Computed values

an SnS-type monolayer of SnSiSeTe (Si and Te above, Sn and Se below), in a form with the polar displacement turned along the zigzag axis, on the polar form's lattice / r2SCAN+rVV10 (remark: not checked against measurements; the gap closes away from the polar form, so it's sensitive to the k-mesh) / total energy minus that of the polar form: 128.39 meV per 4-atom cell
an SnS-type monolayer of PbSnSSe (Sn and Se above, Pb and S below), in a form with the polar displacement turned along the zigzag axis, on the polar form's lattice / DFT (r2SCAN) (remark: not checked against measurements) / total energy minus that of the polar form: 17.54 meV per 4-atom cell
an SnS-type monolayer of SnSe, at -2% strain along the armchair axis with the other axis held, in a form that is relaxed from a start with the two planes slid opposite ways, and the metals close together between the chalcogens, on the polar form's lattice / r2SCAN+rVV10 (remark: not checked against measurements) / total energy minus that of the polar form: 259.69 meV per 4-atom cell
one monolayer of Ge2SSe in the SnS structure type, oriented with Ge,S above and Ge,Se below, in a form with the cell's two metals shifted opposite ways, on the polar form's lattice / DFT (r2SCAN) (remark: not checked against measurements; the gap closes away from the polar form, so it's sensitive to the k-mesh) / total energy minus that of the polar form: 240.43 meV per 4-atom cell